Computed values

The Ga–Si complex (Ga<sub>Zr</sub>–Si<sub>Zr</sub>) in monoclinic O<sub>2</sub>Zr [P2<sub>1</sub>/c, no. 14] (charge 0, spin 1/2, about C1 symmetry, nucleus: Zr with 7 O at 2.04 to 2.36 Å, 2.16 Å from the atom with the most spin) was studied in r2SCAN on HSE06 geometries (remark: a lower, rearranged state exists; the isotropic part lacks core polarization; in a test radical the isotropic part was over 25% off the all-electron value), where its anisotropic component (A∥ − A<sub>iso</sub>)/2 of the ⁹¹Zr hyperfine tensor equals -0.44 MHz.

The Al–W complex (Al<sub>Zr</sub>–W<sub>Hf</sub>) in ordered Hf<sub>0.5</sub>Zr<sub>0.5</sub>O<sub>2</sub> [Pc, no. 7] (polar orthorhombic phase, Hf and Zr in alternate (001) planes, charge -3, spin 1, about C1 symmetry, nucleus: Zr with 7 O at 2.04 to 2.29 Å, 3.44 Å from the atom with the most spin) was studied in r2SCAN on HSE06 geometries (remark: hardly checked against measurements for such a metal; the isotropic part lacks core polarization; in a test radical the isotropic part was over 25% off the all-electron value), where its anisotropic component (A∥ − A<sub>iso</sub>)/2 of the ⁹¹Zr hyperfine tensor equals 0.42 MHz.